Simulation summary

We ran r²SCAN on the monoclinic Co<sub>3</sub>Ge<sub>4</sub> (2 0 -1) surface (C2/m, no. 12) and found that its E<sub>vac</sub> − E<sub>F</sub> is 4.5 eV.